Simulation summary

Calculations on the (100) surface of NbRhSi (Pnma) (ending in half a plane of Nb over Nb and, on the other side, ending in half a plane of Nb over Rh) with r2SCAN yield a mean surface energy of 2.96 J/m² and a mean tensile surface stress averaged over directions of 1.4 N/m.